Simulation summary

We ran DFT-PBE on ordered Cs0.5Rb0.5PbCl3 [#123] and found that its calculated smallest direct gap is 2.231 eV.

We ran PET-MAD-S 1.6 (machine-learned potential) on PdAg2ZnAl4 [Amm2] (-1.6% biaxial strain in the (010) plane) and found that its volume is 16 Å³ per atom.

When Fe2RhPd3Ni2 [#47] is calculated with DFT (LDA), the density is 10.87 g/cm³, the mean distance to the nearest neighbour is 2.568 Å, the lattice constant a is 3.572 Å, the lattice constant b is 3.750 Å, the lattice constant c is 7.428 Å and the mean distance from the Rh site to its 12 nearest neighbours is 2.592 Å.

When B1 thallium chloride (on the lattice of KCl) is calculated with WC (remark: without LO-TO splitting), the highest zone-center phonon frequency is 102 cm⁻¹. As measured, unstrained TlCl (Pm-3m) has a zone-centre TO phonon of 63 cm⁻¹ (infrared reflectivity oscillator fit).

We ran DFT-PBE on YFeS3 [#221] and found that its formation energy is -0.8 eV per atom.

We ran DFT-PBE on Ga3Li [#221] (-1.6% biaxial strain in the (111) plane) (remark: without LO-TO splitting) and found that its highest zone-center phonon frequency is 315 cm⁻¹.

We ran PW91 on TiTaNbCo9 [#99] (-1.5% biaxial strain in the (110) plane) and found that its density of states within about 0.4 eV of the Fermi level is 1.065 states/eV per atom.

When VNbO4 [#113] (-0.8% biaxial strain in the (110) plane) is calculated with DFT-PBEsol, the lattice constant a is 4.667 Å, the lattice constant c is 5.848 Å, the density is 5.419 g/cm³, the mean distance to the nearest neighbour is 1.954 Å, the shortest distance from Nb to its first shell of neighbours is 1.951 Å and the longest distance from Nb to its first shell of neighbours is 2.039 Å.